Compound; Space group; Theory; Energy of mixing from CaMgGe and CaMgSi in the P4/nmm structure [meV/atom]
Ca4Mg4SiGe3; I4mm; HSE06; 0.122